Simulation summary

compound & space group & system & theory & result \\
\hline
Mn4Fe3Al2 & P-1 & double counting: fixed, kelvin: 600 & r2SCAN+DMFT at 600 K with a fixed double counting & percentage of magnetic-ion-derived states at the poorer edge of the DMFT gap E_g, reported as 0 if E_g is zero or set by a wide band 0.00 % \\
Hg2CdSeS2 & Cmc21, #36 & - & G0W0 with spin-orbit coupling & calculated bandgap 0.63 eV \\
ordered In0.75Ga1.25O3 & Ia-3d, #230 & - & DFT (r2SCAN) & bulk elastic modulus 169 GPa \\
Co2Ga2Ge(11-20) surface & P-3m1, #164 & spin polarization neglected & r2SCAN+rVV10 & surface energy γ 1.73 J m-2 \\